Computed values

With LDA, we obtain for t-Hf<sub>0.5</sub>Zr<sub>0.5</sub>O<sub>2</sub>:Al (P42/nmc) with 6.25% Al on the cation sublattice and 1.56% charge-compensating V_O on the O sublattice (in-plane cell vectors of the polar phase's (001) plane scaled by 0% biaxial strain, own orientation of lowest energy, one special quasi-random Hf<sub>15</sub>Zr<sub>15</sub>Al<sub>2</sub>O<sub>63</sub> cell) (remark: not checked against measurements; the tetragonal cell is distorted, and is tetragonal only on average) a calculated band gap (counting any defect levels) of 4.03 eV. Calculations on an O atom (bonded to 1 In and 3 Ga; 3.40 Å from the defect) at interstitial H (charge -1; as H on metal; nearest metals Ga at 1.7 Å, In at 2.0 Å, Ga at 3.1 Å, Ga at 3.2 Å and Ga at 3.2 Å) in amorphous In-Ga oxide (In:Ga = 1:5) with r2SCAN (remark: not checked against measurements; a learned potential made the glass; usually not the lowest form at this charge; includes a lasting rearrangement of the glass; without the cell's charged background, about 0.2 eV higher per unit of positive charge; with the core hole its sign may differ) yield an initial-state O 1s binding-energy shift (relative to its element's mean in the defect-free film) of -0.69 eV and an initial-state O 1s binding-energy shift (relative to the same atom without the defect) of -0.34 eV. With r2SCAN, we obtain for C on O's site next to interstitial H in monoclinic HfO2 in P21/c (on the O site with 3 Hf neighbours at a mean 2.08 Å, net spin 0 μB at charge +3 and 1 μB at charge +2, in a metastable form at charge +2) (remark: it has rearranged away from the named sites; one charge is never the lowest (negative U); this method missed its lab check) a transition level above valence band (+3/+2) of 3.78 eV and a transition level below conduction band (+3/+2) of 0.80 eV. With ωB97M-V//ωB97X-D3(BJ), we obtain for gaseous Ga(AsH3) (name: (arsine)gallium) a Ga 4p share of the extra electron's orbital in the relaxed anion of 84 %, a H 1s share of the extra electron's orbital in the relaxed anion of 8 %, a As 4p share of the extra electron's orbital in the relaxed anion of 5 % and a root-mean-square radius of the extra electron's orbital in the relaxed anion of 2.5 Å. Calculations on gaseous RuF(CO) (name: carbonylfluororuthenium) with ωB97M-V//ωB97X-D3(BJ) (remark: not checked against measurements) yield a vertical electron affinity of 1.98 eV, an adiabatic electron affinity of 2.18 eV and an anion vertical detachment energy of 2.48 eV. With a mean-field microkinetic model on rev-vdW-DF2 (worse than guessing on published processes), we obtain for CoCl<sub>2</sub>/AlH(CH<sub>3</sub>)<sub>2</sub> thermal ALD of CoAl (CoCl<sub>2</sub> dosed first) on Al/Co-terminated CoAl(110) (doses: 10 Pa for 2 s then 100 Pa for 10 s, with 5 s purges) (remark: this model missed its lab check; growth from the precursor alone may be false; self-limited growth, with solid C favoured; growth may be false, as a reactant would probably just condense) a net Al growth per cycle (200 °C) of 2.2 atoms/nm² and a net Co growth per cycle (200 °C) of 2.2 atoms/nm². With ωB97M-V/SMD//B3LYP-D4, we obtain for transition state 1 in the aqueous-phase Sc–N scission of the ScN model cluster Sc(OH)<sub>2</sub>(H<sub>2</sub>O)-NHSc(OH)<sub>2</sub>(H<sub>2</sub>O) by H<sub>3</sub>PO<sub>4</sub> (3 further explicit waters, etchant at 1 mol/L, a path on which the metal first binds the new group; at this point: Sc-O forms) a Sc-N Wiberg bond order (bond to the leaving group) of 0.48, an intrinsic atomic orbital charge on the central Sc of 1.43 e, an intrinsic atomic orbital charge on the leaving N of -1.02 e and a Sc-O Wiberg bond order (forming bond) of 0.07. With ωB97M-V//ωB97X-D3(BJ), we obtain for TaClBr<sub>3</sub>⁻ formation by gas-phase elimination of atomic Cl from TaCl<sub>2</sub>Br<sub>3</sub>⁻ (remark: not checked against measurements) a dissociation energy at 0 K of 4.17 eV. Calculations on Ga-site Os in α-GaN (spin magnetic moments of 0 and 1 μB in charge states +1 and 0, respectively) with r2SCAN + one-dimensional multiphonon theory with HSE06 coupling (remark: one charge would lose its carrier to a band; other routes probably dominate; such values missed their lab check badly, and real capture can be far faster) yield a direct multiphonon capture cross-section at 300 K (electron capture at charge +1) of 3.2e-17 cm². With ωB97M-V//ωB97X-D3(BJ), we obtain for the gas-phase dissociation AlMe2Br⁺ → AlMeBr⁺ + CH3 (remark: not checked against measurements) a dissociation energy at 0 K of 0.90 eV. With r2SCAN, we obtain for t-phase ZrO<sub>2</sub> (P42/nmc) doped with 6.25% Al (cation-site basis) and 3.12% F (anion-site basis) (fully relaxed, single Zr<sub>30</sub>Al<sub>2</sub>O<sub>62</sub>F<sub>2</sub> SQS) (remark: the same calculation in r2SCAN+rVV10 missed its lab check) a mean static permittivity (at fixed strain) of 42.4, a lowest principal static permittivity (at fixed strain) of 19.0, a middle principal static permittivity (at fixed strain) of 52.5 and a highest principal static permittivity (at fixed strain) of 55.9. Calculations on S at an interstitial site in IrAl in Pm-3m (H<sub>2</sub>S/H<sub>2</sub> atmosphere at 1 bar per gas, in the absence of compound formation) with r2SCAN (remark: not checked against measurements; the real crystal is probably full of vacancies, unlike this ideal one; the small cell strains the interstitial, raising its energy) yield a log10 of the solubility in S atoms per host atom (100 °C) of -97.9, a log10 of the solubility in S atoms per host atom (400 °C) of -55.2 and a log10 of the solubility in S atoms per host atom (800 °C) of -35.3. With PBE0-D3(BJ), we obtain for the gas-phase reaction SbH2(OSiMe3) → SbH2 + OSiMe3 (remark: not checked against measurements) a bond dissociation enthalpy at 298 K of 320.9 kJ/mol and a reaction entropy at 298 K and 1 bar of 162 J/(mol K). With r2SCAN ΔSCF on r2SCAN+rVV10 geometries, we obtain for an O atom (bonded to C; O-C 1.17 Å) of intact adsorbed Co(CO)3(NO) on bare NiAl(110) (coverage 1.08 per nm²) (remark: its lab check passed, but had no case like this) a core-level O 1s binding energy (from the Fermi level, calibrated to one measured line) of 531.36 eV. Calculations on adsorbed CH<sub>3</sub>CHCH on silicon-terminated MoSi<sub>2</sub>(10-11) (hexagonal polymorph) with r2SCAN+rVV10//rev-vdW-DF2 (remark: the same calculation in rev-vdW-DF2 missed its lab check) yield a formation energy (against CH4(g) and H2(g)) of 2.18 eV. With ωB97M-V//ωB97X-D3(BJ), we obtain for the gas-phase dissociation 4-NCC6H4NH2⁺ → C7H5N2 (SMILES N#Cc1ccc([NH])cc1) + H⁺ (parent molecule: 4-aminobenzonitrile) (remark: not checked against measurements) a dissociation energy at 0 K of 9.32 eV. With binary-encounter-Bethe (BEB) theory on Hartree-Fock orbitals with an ωB97M-V threshold, we obtain for gaseous RuCpH(CO)2 (name: dicarbonyl(cyclopentadienyl)hydridoruthenium) (remark: not checked against measurements; Hartree-Fock's electronic state may differ from DFT's) a total electron-impact ionization cross section at 70 eV of 20.2 Å², a total electron-impact ionization cross section at 100 eV of 20.2 Å², a total electron-impact ionization cross section at 200 eV of 16.6 Å², a total electron-impact ionization cross section at 500 eV of 10.1 Å² and a total electron-impact ionization cross section at 1000 eV of 6.19 Å². Calculations on Cl at the asymmetric grain boundary (Σ75, 52.2°, (3 -4 0)/(2 -11 10)) in face-centered cubic Cu (energetically lowest configuration sampled, 4.17 solute atoms per square nanometre) with LAK + Landauer transport (remark: the same calculation in r2SCAN missed its lab check on pure metals' clean boundaries; the solute changed the boundary's structure) yield a specific resistance added to the clean boundary's of 0.63 fΩ m², a specific resistance of 0.832 fΩ m², a mean electron reflection probability of 49.2 % and a Landauer conductance per area of 0.5921 ×10¹⁵ S/m². With RPBE on r2SCAN geometries, we obtain for Li_W substitutional defect in amorphous W<sub>2</sub>N (site-averaged) (remark: not checked against measurements; a learned potential made the glass; some hops differ from the host atom's; sites were chosen for an easy hop of the host's atom) a binding energy to a neighbouring W vacancy (positive if they attract) of 0.12 eV and an activation energy of the vacancy hop relative to W's own (barrier difference less binding) of -1.61 eV. Calculations on the reaction Si-O + HBr → Si-Br + H-O of one molecule with one Si-O bond in amorphous-phase Si<sub>2</sub>N<sub>2</sub>O (for one 1.62 Å Si–O bond selected for low transition-state energy, attacked Si coordinated by 2 O and 2 N, leaving O by 2 Si, Si–O–Si angle 120°) with rev-vdW-DF2 on r2SCAN+rVV10 geometries (remark: not checked against measurements; a learned potential made the glass) yield an energy of the molecule beside the bond before it reacts (relative to the free gas and the empty glass) of 0.48 eV. With r2SCAN, we obtain for polar o-ZrO<sub>2</sub> with 6.25% of the cations replaced by Sc and 1.56% of the O sites left vacant as compensation ((111) film, biaxial strain ε = +2%, one quasi-random cation arrangement in a Zr<sub>30</sub>Sc<sub>2</sub>O<sub>63</sub> cell) (remark: not checked against measurements) a lattice constant a of 5.320 Å, a lattice constant b of 5.107 Å and a lattice constant c of 5.142 Å. Calculations on the gas-phase dissociative electron attachment e⁻ + Ir(EtCp)(cod) → Ir(cod)⁻ + EtCp (cod: 1,5-cyclooctadiene) with r2SCAN-D4//ωB97X-D3(BJ) (remark: not checked against measurements) yield a thermochemical threshold energy at 0 K of 4.23 eV. Calculations on a perovskite superlattice with SrTiO<sub>3</sub> and BaTiO<sub>3</sub> layered parallel to the (110) plane (1 and 3 cation planes in turn, stress-free, space group Pm, pseudocubic axes a ≤ b) with PBEsol on r2SCAN+rVV10 geometries (remark: not checked against measurements) yield a mean Born effective charge of Ti along a of 6.36 e, a mean Born effective charge of Ti along b of 6.36 e, a mean Born effective charge of Ti along c of 6.56 e, a mean Born effective charge of O along a of -3.04 e, a mean Born effective charge of O along b of -3.04 e and a mean Born effective charge of O along c of -3.10 e. Calculations on the gas-phase dissociative electron attachment e⁻ + i-C4H10 → iBu + H⁻ (parent molecule: isobutane) with CCSD(T)//ωB97X-D3(BJ) (remark: not checked against measurements) yield a thermochemical threshold energy at 0 K of 3.60 eV. With BEEF-vdW on rev-vdW-DF2 geometries, we obtain for an ordered monolayer of the amine C12H27N (R-NH2 → RNH2*, R = dodecyl) on unmodified WO<sub>3</sub>(001) in the monoclinic phase (3.69 × 10¹⁴ molecules/cm², 2 per cell) (remark: this kind of calculation missed its lab check; such changes were mostly too negative) a change in work function on coating (the step in the vacuum level, with no band bending) of -1.96 eV. With PBEsol, we obtain for the exchange of a solute Fe atom with a neighboring Ta vacancy in Ta in Im-3m (jump distance 2.86 Å, fractional displacement (0.5, 0.5, 0.5)) (remark: not checked against measurements) an energy barrier of 0.97 eV. Calculations on the aqueous conversion of [NbO(C6H5O2)(OH)2(H2O)] (distorted octahedral, singlet, ligand bound by 1 phenolic O and 1 phenolic OH, protonated at coordinated phenolic O) to [Nb(C6H4O2)(OH)3(H2O)] (octahedral, singlet, ligand bound by 2 phenolic O) (balanced by liquid water; ligand, in any protonation state: catecholate) with r2SCAN-D4/SMD//B3LYP-D4 with no outer waters (remark: not checked against measurements) yield a standard Gibbs energy change at 25 °C of -19.5 kJ/mol. Calculations on the aqueous cleavage of the Si-O bond of Si(OH)3-OPO(OH)2 (a cluster model of phosphosilicate glass) by water (helped by H3PO4) (with 3 extra explicit water molecules and 1 M etchant, via an associative route) with r2SCAN-D4/SMD//B3LYP-D4 (remark: this method missed its lab check) yield a Gibbs energy of the reactant complex relative to the separated reactants (25 °C) of -25.8 kJ/mol, a Gibbs energy of the first transition state relative to the separated reactants (Si-O forms, 25 °C) of 25.6 kJ/mol, a Gibbs energy of the first intermediate relative to the separated reactants (adduct, 25 °C) of 10.9 kJ/mol, a Gibbs energy of the second intermediate relative to the separated reactants (adduct, 25 °C) of 17.3 kJ/mol, a Gibbs energy of the third transition state relative to the separated reactants (Si-O breaks, 25 °C) of 21.5 kJ/mol and a Gibbs energy of the product complex relative to the separated reactants (25 °C) of -13.5 kJ/mol. With ωB97M-V//ωB97X-D3(BJ), we obtain for the vapor-phase ligand metathesis of SiBr<sub>4</sub> with AlH(CH<sub>3</sub>)<sub>2</sub> giving SiHBr<sub>3</sub> and Al(CH<sub>3</sub>)<sub>2</sub>Br a Eckart tunneling factor at the highest transition state (100 °C) of 1, a Eckart tunneling factor at the highest transition state (200 °C) of 1, a Eckart tunneling factor at the highest transition state (300 °C) of 1 and a Eckart tunneling factor at the highest transition state (400 °C) of 1. Calculations on the reaction Ga(CH3COO)* + CH3COOH(g) → Ga(CH3COO)2* + H* (on O) at a top Ga atom (originally bonded to 3 O) on adsorbate-free β-Ga<sub>2</sub>O<sub>3</sub>(010) (1.37 nm² slab cell) with RPBE//r2SCAN+rVV10 (remark: not checked against measurements; a state may be metastable; the surface is metastable, as it has a lower form) yield a reaction energy of the ligand's uptake of -1.65 eV. With PBE0-D3(BJ)/SMD//B3LYP-D4 with no outer waters, we obtain for the aqueous conversion of [Co(HO2)3(H2O)3]⁻ (octahedral, quartet, ligand bound by 3 O, protonated at O ×3) to [Co(HO2)3(H2O)2]⁻ (trigonal bipyramidal, quartet, ligand bound by 3 O, protonated at O ×3) (balanced by liquid water; ligand, in any protonation state: peroxide) (remark: not checked against measurements) a standard Gibbs energy change at 25 °C of -22.7 kJ/mol. Calculations on the dissociation of gas-phase MoF<sub>2</sub>(NH<sub>2</sub>)⁺ into MoF(NH<sub>2</sub>)⁺ and F with ωB97M-V//ωB97X-D3(BJ) (remark: not checked against measurements) yield a dissociation energy at 0 K of 4.80 eV.